r2SCAN-D4/SMD//B3LYP-D4 gives the aqueous reaction between the HF$_{2}$⁻ anion and SiH$_{3}$-Br that breaks the Si–Br bond (1 M etchant, 3 more waters treated explicitly, associative channel) (remark: this method missed its lab check; rough, as its top isn't a saddle) a ΔG‡(25 °C, largest rise from reactants or any earlier minimum) of 24.0 kJ mol⁻¹ and a log10(k$_{Eyring}$/s⁻¹) per bond at 25 °C with 1 mol/L etchant of 8.6.

ωB97M-V/SMD//B3LYP-D4 gives the seventh transition state in the aqueous cleavage of the Si-O bond of Si(NH2)2(OH)-OSiH3 (a cluster model of silicon oxynitride) by HF with HCl (3 further explicit waters, etchant at 1 mol/L, its parts already together, associative path; at this point: Si-O breaks) a Si(central)–O(leaving) Wiberg index of 0.18, an IAO partial charge of the central Si of 1.86 e and a q$_{IAO}$(leaving O) of -0.88 e.